## FeRhCoSi (#216), +1% uniaxial strain along [001]
MACE-MPA-0 (machine-learned potential) results
remark: without LO-TO splitting
top zone-centre optical mode: 275 cm^-1

## BaCu₂O₄ (#88)
PET-OMat-S (machine-learned potential) results
remark: without LO-TO splitting
top zone-centre optical mode: 639 cm^-1

## α-beryllium monoxide, +4.5% shear strain between [1-100] and [11-20]
PBEsol+D3(BJ) results
remark: without LO-TO splitting
top zone-centre optical mode: 885 cm^-1
observed: unstrained BeO (bromellite, P63mc): highest zone-centre phonon 1097 cm⁻¹ (Raman)

## Cs₂GaCl₅ (#107), on the lattice of Cs2InCl5
r²SCAN results
remark: without LO-TO splitting
top zone-centre optical mode: 342 cm^-1

## YAl (#63)
GGA-PBEsol results
remark: without LO-TO splitting
top zone-centre optical mode: 318 cm^-1

## Li₉NSe₃ (#221), on the lattice of Li9NS3
PET-OMat-S (machine-learned potential) results
remark: without LO-TO splitting
top zone-centre optical mode: 608 cm^-1

## BeMgSn₂As₄ (#121)
PET-OMat-S+D3(BJ) (machine-learned potential) results
remark: without LO-TO splitting
top zone-centre optical mode: 526 cm^-1

## NbCu2 (Immm)
PET-OMat-S (machine-learned potential) results
remark: doubtful: it relaxed to a cell whose proportions differ from the given one's by over 8%; without LO-TO splitting
top zone-centre optical mode: 227 cm^-1

## Fe₃Cu₄Ga (#123), on the lattice of Fe3Co4Ga
GGA-PBEsol results
remark: without LO-TO splitting
top zone-centre optical mode: 311 cm^-1

## Nb₅Cr (#65)
HSE12s results
remark: without LO-TO splitting
top zone-centre optical mode: 271 cm^-1

## Be₂Sn₂PAs₃ (#5), +1.5% biaxial strain in the (001) plane
HSE results
remark: without LO-TO splitting
top zone-centre optical mode: 528 cm^-1

## A15 Mo₃Sn, -3% biaxial strain in the (001) plane
GGA-PBEsol results
remark: without LO-TO splitting
top zone-centre optical mode: 278 cm^-1

## BaRh₂AsP (#107)
GGA-PBEsol results
remark: without LO-TO splitting
top zone-centre optical mode: 344 cm^-1

## CoPd₃Ni₄ (#123)
MACE-MPA-0 (machine-learned potential) results
remark: without LO-TO splitting
top zone-centre optical mode: 237 cm^-1

## Mg3CdO4 (C2/m)
PET-MAD-S 1.6 (machine-learned potential) results
remark: without LO-TO splitting
top zone-centre optical mode: 567 cm^-1

## RbGaGe (#194)
SevenNet-0+D3(BJ) (machine-learned potential) results
remark: without LO-TO splitting
top zone-centre optical mode: 204 cm^-1